Simulation summary

We ran HSE06 hybrid DFT on the (110) surface of TiPd4 in I4/m (4.4 Å film) (remark: doubtful: it includes the strain energy of another functional's geometry) and found that its surface energy is 1.7 J/m2.